Calculated properties

Formula, Space group, System, Method, Result
RbNaPtF6, P312, -, SevenNet-0 (machine-learned potential), bulk elastic modulus 20 GPa
NaCd2InSeS3, Cm, -, DFT (r2SCAN), calculated E_gap 1.80 eV
ordered Sn0.1Ge0.3Si0.6, I-4m2, -1% uniaxial strain along [110], PBE0, mean atomic volume 22.0 Å³/atom
Mg2OS, Pmmn, at 2 GPa, HSE06+BSE, RI at 589 nm (incl. excitons) 2.285